| compound | symmetry | system | theory | remark | result |
|---|---|---|---|---|---|
| lithium metavanadate | R3̄ | - | MACE-MPA-0 (machine-learned potential) | - | average volume per atom 10.3 A^3/atom |
| TiGeO₄ | Cmmm | (001) biaxial strain, ε = -1.6% | rigid-ion Morse (force field) | - | average volume per atom 9.7 A^3/atom |
| ScTm | P6̄m2 | - | MACE-MPA-0 (machine-learned potential) | - | incompressibility 44 GPa |
| AlBi₂SbTe₆ | - | freestanding sheet | HSE03 | doubtful | E_vac − E_CBM 4.09 eV |